{"formula": "Nb2N", "sg": "P-31m", "case": "dissolved Al, rich limits set by the pure elements or spontaneous vacancies, ignoring other compounds", "xc": "r2SCAN", "remark": "this method missed its lab check", "equilibrium activation energy of diffusion by Nb vacancies, from its most stable site (Nb-rich) [eV]": 5.90, "equilibrium activation energy of diffusion by Nb vacancies, from its most stable site (N-rich) [eV]": 4.32}
{"formula": "Nb4N3", "sg": "I4/mmm", "case": "dissolved Co, rich limits set by the pure elements or spontaneous vacancies, ignoring other compounds", "xc": "RPBE on r2SCAN geometries", "remark": "the same calculation in r2SCAN missed its lab check; this route is in doubt", "equilibrium activation energy of diffusion by Nb vacancies, from its most stable site (Nb-rich) [eV]": 4.23, "equilibrium activation energy of diffusion by Nb vacancies, from its most stable site (N-rich) [eV]": 2.86}